Calculated properties

Q: What does RPBE give for Pt3PdGe4 [Pm, no. 6] (remark: doubtful: it includes the strain energy of another functional's geometry)?
A: The formation energy is -0.37 eV/atom.

Task: estimate the DFT (PBE) result for GaAlBi2 [P-4m2, no. 115] (remark: without LO-TO splitting).
Answer: highest zone-center phonon 275 cm-1